DFT results

When a •O=Hf2 center near the interface of a-HfO₂ with single-layer WS₂ (at a depth of 1.2 Å in amorphous HfO₂ from interface 1) is calculated with HISS (remark: one site in one model; the same calculation in HSE06 missed its lab check), the (0/-1) charge transition level above the VBM of monolayer WS₂ is 0.15 eV.